Simulation summary

| Crystal | Space group | System | lab value | Functional | Remark | Surface energy [J/m2] |
|---|---|---|---|---|---|---|
| Pt2Al3 | P-3m1 | (10-10) surface, 10.9 Å film | - | LDA | doubtful: it includes the strain energy of another functional's geometry | 2.4 |
| SiC2 | P-3m1 | (11-20) surface, 8.7 Å film | - | RPBE | doubtful: it includes the strain energy of another functional's geometry | 1.5 |
| In2SbBi | P21/m | (010) surface, 7.2 Å film | - | LDA | doubtful: it includes the strain energy of another functional's geometry | 0.6 |
| TiSiO4 | Pmn21 | (100) surface, 8.4 Å film | - | PBE | doubtful: it includes the strain energy of another functional's geometry | 1.2 |
| GaAlPSb(11-20) | No. 160 | 8.2 Å film | - | PET-OMAD-S (machine-learned potential) | - | 0.6 |
| dinickel silicide(100) | No. 62 | 10.0 Å film | - | r2SCAN | doubtful: it includes the strain energy of another functional's geometry | 1.9 |
| CaCd2As2(11-20) | No. 164 | 4.5 Å film | - | PBE | - | 0.5 |
| PtCuAl3(11-20) | No. 156 | 8.4 Å film | - | PBEsol | - | 1.4 |
| Al3P2As | Imm2 | (010) surface, 11.8 Å film | - | PBE+D3 | doubtful: it includes the strain energy of another functional's geometry | 1.1 |
| ScHfCu2(110) | No. 123 | 9.0 Å film | - | PBEsol | - | 1.6 |
| Mn2Cu3(100) | No. 12 | 3.7 Å film | - | PBEsol | - | 1.9 |
| RuNbO4 | Cmmm | (100) surface, 13.0 Å film | - | PBEsol | - | 1.1 |
| TiVO4(100) | No. 113 | 9.1 Å film | - | vdW-DF-cx | doubtful: it includes the strain energy of another functional's geometry | 1.0 |
| Ni2GeSi(010) | No. 31 | 16.0 Å film | - | PBE | - | 1.6 |
| indium monotelluride(101) | No. 140 | 5.4 Å film | - | SevenNet-0 (machine-learned potential) | - | 0.1 |
| tungsten carbide(001) | No. 63 | 7.4 Å film | WC (P-6m2): mean surface energy = 2.8 J/m² | PBE | doubtful: it includes the strain energy of another functional's geometry | 3.4 |
| ilmenite-type cadmium metastannate(0001) | - | 20.0 Å film | - | PBEsol | - | 0.6 |
| Mg2Sc(10-10) | No. 194 | 5.5 Å film | - | r2SCAN | - | 0.9 |
| CoNiAl2(110) | No. 123 | 8.2 Å film | - | MEAM (force field) | - | 1.5 |
| NbP | I41md | (110) surface, 10.5 Å film | - | LDA | - | 2.6 |
| CdZrCSe | P3m1 | (11-20) surface, 4.0 Å film | - | MACE-MPA-0 (machine-learned potential) | - | 0.5 |
| NaLi2Sc3N3Cl3(010) | No. 8 | 15.0 Å film | - | PBEsol | - | 1.1 |
| NiCu2 | Immm | (100) surface, 5.0 Å film | - | PBEsol | - | 2.2 |
| NiO | Fm-3m | (001) surface, 8.2 Å film | - | PBEsol+U | doubtful: it includes the strain energy of another functional's geometry | -0.1 |